Task: estimate the r2SCAN result for K2SrV4O12 [P4/nbm].
Answer: highest longitudinal-optic (LO) polar mode frequency 1023 cm⁻¹